| Compound | Space group | System | Theory | Remark | Result |
|---|---|---|---|---|---|
| CrN2Zn | P63mc | - | DFT-r2SCAN | - | ρ 6.515 g/cm^3; mean nearest-neighbour distance 1.937 Å; cell parameter a 2.767 Å; c lattice constant 11.18 Å; mean bond length at the Cr site for 6-fold coordination 1.985 Å |
| BaCaSeTe | P21/m | - | DFT-r2SCAN | - | cell parameter a 7.974 Å; b-axis length 4.590 Å; c lattice constant 7.986 Å; ρ 4.623 g/cm^3; mean nearest-neighbour distance 3.154 Å; lattice angle β of the conventional cell 109.3 degrees |
| Al2IrPt | R-3m | (2+2) SL | DFT-r2SCAN | - | density of states within about 0.4 eV of the Fermi energy 0.435 states/eV per atom |
| Cr2CN | C2/m | 2 + 2 superlattice | DFT (LDA) | doubtful: it includes the strain energy of another functional's geometry | formation energy -0.51 eV atom⁻¹ |
| BaNiS3 | P63/mmc | - | PBEsol+DMFT | - | largest screened d-shell local moment in the paramagnetic phase 0.027 Bohr magnetons; largest instantaneous d-electron local moment 1.103 Bohr magnetons |
| AsMgPSn | Cc | - | DFT-HSE06 | - | formation energy -0.39 eV atom⁻¹ |
| chalcopyrite As2MgSi | I-42d | - | DFT-PBEsol | - | formation energy -0.29 eV atom⁻¹ |
| Fe2Ge6LaPr | Pmn21 | (2+2) SL | DFT-PBEsol | - | mean atomic volume 17.9 Å3/atom |